Calculated properties

| compound | space group | method | remark | result |
|---|---|---|---|---|
| CrB-type YSi | - | r²SCAN | not checked against measurements | ħ²ω_p² (Drude, E ∥ a) 4.18 eV²; squared Drude plasma frequency (ħω_p)² along b 8.03 eV²; ħ²ω_p² (Drude, E ∥ c) 30.8 eV² |
| LuNi4B | P6/mmm | r2SCAN + spin-orbit coupling | not checked against measurements | ħ²ω_p² (Drude, E ∥ a) 8.79 eV²; ħ²ω_p² (Drude, E ∥ c) 25.0 eV² |
| Al2Y | Fd-3m | RPBE | not checked against measurements | Drude plasma frequency squared, (ħω_p,D)² 12.8 eV² |
| SrCu2Ga | R-3m | GGA-PBEsol | not checked against measurements | ħ²ω_p² (Drude, E ∥ a) 46.4 eV²; ħ²ω_p² (Drude, E ∥ c) 8.78 eV² |
| Li1 Pt7 | Fm-3m | RPBE | not checked against measurements | Drude plasma frequency squared, (ħω_p,D)² 43.7 eV² |
| L12 MgAg3 | Pm-3m | GGA-PBEsol | not checked against measurements | Drude plasma frequency squared, (ħω_p,D)² 75.0 eV² |
| hexagonal Ni3Sn | - | r²SCAN | not checked against measurements | ħ²ω_p² (Drude, E ∥ a) 11.2 eV²; ħ²ω_p² (Drude, E ∥ c) 27.1 eV² |
| half-Heusler NiZnSb | - | r2SCAN + spin-orbit coupling | not checked against measurements | Drude plasma frequency squared, (ħω_p,D)² 44.2 eV² |
| CsCl-type LiPb | - | RPBE | not checked against measurements; the lattice has imaginary phonons at 295 K in one or more functionals | Drude plasma frequency squared, (ħω_p,D)² 76.6 eV² |
| MnP-type PdSi | Pnma | r²SCAN | not checked against measurements | ħ²ω_p² (Drude, E ∥ a) 37.4 eV²; squared Drude plasma frequency (ħω_p)² along b 27.9 eV²; ħ²ω_p² (Drude, E ∥ c) 24.4 eV² |
| B2 Co1 W2 | Immm | r2SCAN + spin-orbit coupling | not checked against measurements | ħ²ω_p² (Drude, E ∥ a) 16.8 eV²; squared Drude plasma frequency (ħω_p)² along b 23.0 eV²; ħ²ω_p² (Drude, E ∥ c) 13.0 eV² |
| B3 Ru2 | P63/mmc | RPBE | not checked against measurements | ħ²ω_p² (Drude, E ∥ a) 24.3 eV²; ħ²ω_p² (Drude, E ∥ c) 16.6 eV² |
| Cu4 Mg1 Y1 | F-43m | r²SCAN | not checked against measurements | Drude plasma frequency squared, (ħω_p,D)² 22.0 eV² |
| La1 Ni2 Si1 | R-3m | RPBE | not checked against measurements | ħ²ω_p² (Drude, E ∥ a) 29.0 eV²; ħ²ω_p² (Drude, E ∥ c) 9.92 eV² |
| B20 RhSi | P213 | GGA-PBEsol | not checked against measurements | Drude plasma frequency squared, (ħω_p,D)² 1.97 eV² |
| B3 Nb2 | Cmcm | r2SCAN + spin-orbit coupling | not checked against measurements | ħ²ω_p² (Drude, E ∥ a) 32.1 eV²; squared Drude plasma frequency (ħω_p)² along b 22.9 eV²; ħ²ω_p² (Drude, E ∥ c) 40.3 eV² |
| B2 RuAl | Pm-3m | RPBE | not checked against measurements | Drude plasma frequency squared, (ħω_p,D)² 57.3 eV² |
| Nb1 Rh3 | Pm-3m | GGA-PBEsol | not checked against measurements | Drude plasma frequency squared, (ħω_p,D)² 33.0 eV² |
| NbPd2 | Immm | r2SCAN + spin-orbit coupling | not checked against measurements | ħ²ω_p² (Drude, E ∥ a) 49.8 eV²; squared Drude plasma frequency (ħω_p)² along b 37.2 eV²; ħ²ω_p² (Drude, E ∥ c) 19.6 eV² |
| Ta2Be | I4/mcm | r2SCAN + spin-orbit coupling | not checked against measurements | ħ²ω_p² (Drude, E ∥ a) 15.3 eV²; ħ²ω_p² (Drude, E ∥ c) 21.6 eV² |
| Ni2In3 | P-3m1 | GGA-PBEsol | not checked against measurements | ħ²ω_p² (Drude, E ∥ a) 30.6 eV²; ħ²ω_p² (Drude, E ∥ c) 18.9 eV² |
| B3 V2 | Cmcm | r²SCAN | not checked against measurements | ħ²ω_p² (Drude, E ∥ a) 21.3 eV²; squared Drude plasma frequency (ħω_p)² along b 16.4 eV²; ħ²ω_p² (Drude, E ∥ c) 25.9 eV² |
| Ta | Im-3m | RPBE | not checked against measurements | Drude plasma frequency squared, (ħω_p,D)² 72.5 eV² |
| Nb | - | r2SCAN + spin-orbit coupling | not checked against measurements | Drude plasma frequency squared, (ħω_p,D)² 85.6 eV² |